We ran r2SCAN+rVV10 on AgPS3 in No. 136 and found that its mean atoms-in-molecules (AIM) basin volume for Ag is 21.8 Å3, its mean atoms-in-molecules (AIM) basin volume for P is 10.8 Å3 and its mean atoms-in-molecules (AIM) basin volume for S is 27.9 Å3.

We ran r2SCAN meta-GGA on VCrC in No. 14 and found that its single-crystal elastic constant C44 is 138 GPa, its single-crystal elastic constant C55 is 164 GPa, its single-crystal elastic constant C66 is 142 GPa, its single-crystal elastic constant C15 is 13.1 GPa, its single-crystal elastic constant C25 is 14.8 GPa and its single-crystal elastic constant C35 is 20.7 GPa.